First-principles data

At the PBEsol level, Ti<sub>2</sub>Ru<sub>4</sub>RhAl<sub>3</sub> [P4mm] (ε<sub>biax</sub> = -2.25% in the (110) plane, all other strains zero) (remark: doubtful) shows an E(ε) − E(0) of 25.20 meV per atom.
According to PET-OMat-S (machine-learned potential), ordered PbZr<sub>0.5</sub>Ti<sub>0.5</sub>O<sub>3</sub> [P4mm] ((001)-plane biaxial strain: -2%) has an E(ε) − E(0) of 3.648 meV per atom and an average of the two in-plane principal stresses (tension taken as positive) of -1.730 GPa.